Simulation summary

* tetragonal ScLa4 (I4/mmm): rMS-RPBEl (remark: doubtful: it includes the strain energy of another functional's geometry) heat of formation 0.0 eV per atom
* AlB2-type ScB2 (P6/mmm), Mg substituting for Sc, 1 in 8: HSEsol density of states within about 0.4 eV of the Fermi energy 0.214 states/eV per atom